AlFe3Ni6 (space group P2_1/m, #11) by r2SCAN → Bader partial charge averaged over Fe sites 0.37 e, Bader partial charge averaged over Ni sites -0.51 e, Bader partial charge averaged over Al sites 1.94 e